Compound; System; Functional; Remark; Result
gas-phase dissociative electron attachment e⁻ + Ge(OH)(iPr-amd) → Ge(iPr-amd) + OH⁻; iPr-amd: N,N'-diisopropylacetamidinato; B2GP-PLYP-D3(BJ)//ωB97X-D3(BJ); not checked against measurements; 0 K thermochemical threshold energy 2.38 eV
cubic diamond (carbon); substitutional W (W_C), defect charge -1, total spin 1/2, point symmetry close to D2d; DD-PBE0 on HSE06 geometries; -; "spin population summed over all C atoms 0.36 electrons; spin population summed over all W atoms 0.64 electrons"
bare monoclinic HfO2(001); C atom (bonded to 3 H and Si, and to Hf of the surface) of intact adsorbed SiMe4, coverage 0.95 per nm²; r2SCAN ΔSCF on r2SCAN+rVV10 geometries; "not checked against measurements; the surface is metastable, as it has a lower form"; "core-level C 1s binding-energy shift (relative to C bonded to 3 H and Si in gaseous SiMe4) -0.15 eV; initial-state part of the C 1s shift (relative to C bonded to 3 H and Si in gaseous SiMe4) 1.36 eV; final-state (screening) part of the C 1s shift (relative to C bonded to 3 H and Si in gaseous SiMe4) -1.51 eV"
interstitial C at the coincidence interface of Si-terminated CoSi2(111) with N-terminated wurtzite AlN(000-1); area per solute 1.10 nm², supercell with 9:13 surface cells, rotation angle 13.9°, in-plane strains in AlN of 0.7% and 0.7%; r²SCAN; "not checked against measurements; an idealized interface, with no sites tried inside the AlN; it's nearly two separate defects in one place; on the faces it's nearly two separate defects; the conductor would break within itself first; includes a transfer of charge that parted faces wouldn't have"; free-surface segregation energy from its most stable form, which pushes one Co off its site into an interstice, in bulk CoSi2 (negative if bound) (solute on the AlN fracture surface) -3.61 eV
hydroxylated alpha-Al2O3 (0001) carrying 15.3 × 10¹⁴ bridging OH/cm²; "band of the bend of OH bonded to two Al (mixed with the rock of CH3 bonded to Si; the 3rd highest in wavenumber of 3 such; 5 modes per cell) at the reacting site before the step O-SiMe3* + Al2Me6 → O-Al2Me5* + SiMe4 (earlier: SiMe3(NMe2) binds at O-H and loses NMe2 as HNMe2), simulation cell of 1.4 nm²"; r2SCAN+rVV10; not checked against measurements; integrated IR absorption intensity per cell, polarised along the surface normal 26 km/mol
amorphous multicomponent oxide with In, Ga and Zn cations in a mole ratio of 2:1:2; Ga atom (bonded to 4 O at 1.80 to 1.86 Å), defect-free, melt-quenched sample 6; LAK on r2SCAN geometries; "such values missed their lab check; a learned potential made the glass"; ⁷¹Ga quadrupole coupling constant (C_Q) -16.0 MHz
gas-phase protolysis Ti(NH2)CpCl2 + NH3 → Ti(NH2)2CpCl + HCl; -; ωB97X-D3(BJ); -; "ΔSTS (298 K, 1 bar, singlet, step 1 of 2, vs. separated reactants) -156.5 J/(mol K); ZPE correction to the TS enthalpy relative to the isolated reactants (singlet surface, step 1 of 2) 5.4 kJ mol⁻¹"
reaction CH2C(C)CH* → CH2CC* + CH* on Al-terminated RuAl(100) precovered with 1.9 tmm per nm²; 1.07 nm² cell, tmm: trimethylenemethane; r2SCAN+rVV10//rev-vdW-DF2; not checked against measurements; ΔrE for separately adsorbed species 0.16 eV
reaction HI* → H* + I* on Ru(0001) precovered with 1.3 dmbd per nm²; 1.59 nm² cell, dmbd: 2,3-dimethylbutadiene; r2SCAN+rVV10//rev-vdW-DF2; the same calculation in rev-vdW-DF2 missed its lab check on clean surfaces' barriers; "Ea from the adsorbed reactant 0.18 eV; transition-state energy relative to the separately adsorbed products 2.71 eV"
amorphous multicomponent oxide with In, Ga and Zn cations in a mole ratio of 5:1:3; "Zn atom (bonded to 4 O; 2.54 Å from the defect) at interstitial H (charge -1; as a hydroxyl; nearest metals Zn at 2.5 Å, Zn at 2.8 Å, In at 2.8 Å, In at 2.8 Å and Zn at 2.8 Å)"; r²SCAN; "such values missed their lab check; a learned potential made the glass; it may ionize in a larger cell; metals trap two of the electrons, and in HSE06 such forms are almost never as stable as charge +1; includes a lasting rearrangement of the glass"; "zinc-67 quadrupolar coupling C_Q 26.2 MHz; quadrupolar asymmetry parameter ηQ 0.12"
perovskite SrTiO3:Ba (4 Ba_Sr per 8 f.u.); one quasi-random cell, (110) film clamped to the lattice of SrRuO3, space group Ama2, pseudocubic axes a ≤ b; LDA; "the same calculation in PBEsol on the r2SCAN+rVV10 structure missed its lab check; functionals give different space groups; for one orientation of the dopants"; "aa component of the electronic dielectric tensor 6.32; ε∞ along b 6.32; electronic (ion-clamped) permittivity along c 6.49"
Si–N bond cleavage in water of the SiON model cluster Si(OSiH3)(NH2)2–NHSiH3 by F⁻ accompanied by NH4⁺; 3 extra explicit H2O, [preassociated etchant] = 1 M, associative mechanism; ωB97M-V/C-PCM//B3LYP-D4; "this method missed its lab check; probably overstates the barrier, as another protonated group would leave first; ωB97M-V's Si-N barriers are far below those from measured etch rates"; "free energy of activation ΔG_act (25 °C, max. rise from reactants or any prior minimum, even off-path) 60.7 kJ mol⁻¹; decadic logarithm of the Eyring–Polanyi rate per bond in s⁻¹ at 25 °C with the pre-formed etchant complex at 1 mol dm⁻³ 2.2"
C2H5SH adsorbed on bare Nb(110); molecular adsorbate, areal density 0.81 nm⁻²; vdW-DF2; "the same calculation in r2SCAN+rVV10 missed its lab check; at best metastable, as a reacted form is lower in r2SCAN+rVV10"; E_slab+ads − E_slab − E_ads,free -1.04 eV
the reaction H2* → 2 H* on Co/Si-terminated CoSi(100) precovered with 8.5 Cl per nm²; 1.17 nm² cell; rev-vdW-DF2; "this method missed its lab check on clean surfaces' barriers; the surface itself rearranges; any barrier to entering the layer is left out"; transition-state energy relative to the gas-phase reactant 0.10 eV
Ti in place of Ga at the 180° domain wall on (21-30) in wurtzite GaN; an IDB* with a kink every 2½ cells, whose step moves those kinks, charge +1, one defect per 87 Å² of wall; HSE06 on r2SCAN+rVV10 geometries; "not checked against measurements; uncorrected for its images' field, which can attract the wall"; "defect–domain-wall binding energy (positive = attractive) 0.181 eV; absolute domain-to-domain energy difference of the defect 0.001 eV"
amorphous In2O3; "In atom (neighbours O at 2.06, 2.08 and 2.14 Å; H at 1.82 Å; nearest metal In at 3.33 Å; 1.82 Å from the defect) at an O vacancy holding two H (charge 0; as two H on metals; the missing O was bonded to 3 In; nearest metals In at 2.2 Å, In at 2.3 Å, In at 2.4 Å, In at 3.2 Å and In at 3.2 Å)"; HSE06 on r2SCAN geometries; "such values missed their lab check, which had only other elements; a learned potential made the glass; the sign means little, as η is near 1"; "¹¹⁵In NQCC (C_Q) -278 MHz; quadrupolar asymmetry parameter ηQ 0.93"